DFT results

Compound  Case  Theory  Remark  Result
hydroxylated monoclinic HfO2(-111), with 2.3 terminal OH and 2.3 bridging OH per nm²  band of the skeletal bend at Mo bonded to Cl and four O (mixed with the skeletal bend at Hf bonded to seven O; one mode per cell) at the reacting site after the step O-H* + MoO2Cl2 → O-MoO2Cl* + HCl, 1.3 nm² cell  PBEsol  not checked against measurements; the product may have lower forms; less sure, as it couples to atoms that were held  infrared intensity (per cell, field normal to the surface) 0.9 km/mol
α-cristobalite SiO2(101) with 4.9 NH2 per nm²  band of the N-C stretch of CH3 bonded to N (mixed with the N-C stretch of CH2 bonded to C and N; C-C stretch of CH3 bonded to C; the higher in wavenumber of 2 such; one mode per cell) at the reacting site after the step N-H* + Hf(NEtMe)4 → N-Hf(NEtMe)3* + HNEtMe, 1.6 nm² cell  PBEsol  not checked against measurements; one of several forms of this termination; the product may have lower forms; rough, from few k-points  infrared intensity (per cell, summed over both in-plane directions) 40 km/mol
β-Si3N4(0001) covered with NH2 (6.0 nm⁻²) and NH (6.0 nm⁻²)  band of the bend of NH bonded to two Si (the 3rd highest in wavenumber of 3 such; one mode per cell) at the reacting site after the step N-H* + Si(nPr)Cl3 → N-Si(nPr)Cl2* + HCl, 1.5 nm² cell  PBEsol  not checked against measurements; the product may have lower forms; rough, from few k-points  infrared intensity (per cell, summed over both in-plane directions) 110 km/mol
otherwise H-terminated Si(111)  band of the bend of SiH bonded to three Si (2 modes per cell) at the reacting site after the step SiH2Cl2(g) → SiH2Cl* + Cl* (at two neighbouring top atoms (bare Si and bare Si)), 1.2 nm² cell  r2SCAN+rVV10  not checked against measurements; the product may have lower forms  infrared intensity (per cell, field normal to the surface) 0.0 km/mol
AlN(10-10), with one OH on each top Al and one H on each top N  band of the C-H stretch of CH3 bonded to N (the 3rd highest in wavenumber of 3 such; one mode per cell) at the reacting site after the step O-H* + Hf(NMe2)4 → O-Hf(NMe2)3* + HNMe2, 0.9 nm² cell  rev-vdW-DF2  not checked against measurements; the product may have lower forms  infrared intensity (per cell, field normal to the surface) 6.5 km/mol
hydroxylated α-Al2O3(0001), with 15.3 bridging OH per nm²  band of the O-H stretch of hydrogen-bonded OH bonded to two Al (the higher in wavenumber of 2 such; one mode per cell) at the reacting site after the step O-H* + SiPh(OMe)3 → O-SiPh(OMe)2* + MeOH, 1.4 nm² cell  r2SCAN+rVV10  not checked against measurements; the product may have lower forms  infrared intensity (per cell, field normal to the surface) 87 km/mol
Si0.5Ge0.5(100) with OH on the Si atom and H on the Ge atom of every dimer, alternating sides along the row  band of the symmetric C-H stretch of CH3 bonded to N (6 modes per cell) at the reacting site after the step O-H* + Hf(NMe2)4 → O-Hf(NMe2)3* + HNMe2, 1.2 nm² cell  PBEsol  not checked against measurements; one random arrangement of the alloy; the product may have lower forms; rough, from few k-points  infrared intensity (per cell, summed over both in-plane directions) 870 km/mol
hydroxylated cubic bixbyite In2O3(111) at a bridging OH coverage of 3.4 per nm²  band of the symmetric Mo-O stretch of O bonded to In and Mo (one mode per cell) at the reacting site after the step O-H* + MoO2Cl2 → O-MoO2Cl* + HCl, 1.8 nm² cell  PBEsol  not checked against measurements; noisy force constants; the product may have lower forms  infrared intensity (per cell, field normal to the surface) 82 km/mol
amorphous InGaZnO4 surface with 6.9 OH groups per nm²  band of the twist of CH2 bonded to C and O (3 modes per cell) at the reacting site after the step O-H* + Si(OEt)4 → O-Si(OEt)3* + EtOH, 1.2 nm² cell  rev-vdW-DF2  not checked against measurements; one small patch, and a learned potential made the glass; the product may have lower forms  infrared intensity (per cell, field normal to the surface) 0.3 km/mol
hydroxyl-covered (0001) facet of hexagonal-phase La2O3 (10.0 OH/nm²)  band of the antisymmetric La-O stretch of O bonded to Hf and three La (mixed with the Hf-O stretch of OH bonded to Hf and two La; skeletal bend at La bonded to eight O; one mode per cell) at the reacting site after the step O-H* + HfCl4 → O-HfCl3* + HCl, 1.2 nm² cell  PBEsol  not checked against measurements; one of several forms of this termination; the product may have lower forms; rough, from few k-points  infrared intensity (per cell, summed over both in-plane directions) 53 km/mol
Mo(110) (clean)  band of the symmetric C-H stretch of CH3 bonded to N (one mode per cell) at the reacting site after the step SiMe3(NMe2) → SiMe3* + NMe2*, 1.1 nm² cell  r2SCAN+rVV10  not checked against measurements; the product may have lower forms  infrared intensity (per cell, field normal to the surface) 0.9 km/mol
Ta(110) (clean)  band of the bend of CH bonded to two C and Ru (the 6th highest in wavenumber of 6 such; 3 modes per cell) at the reacting site after the step RuCp2 → Ru(C5H5)* + C5H5*, 1.2 nm² cell  PBEsol  not checked against measurements; the product may have lower forms  infrared intensity (per cell, field normal to the surface) 55 km/mol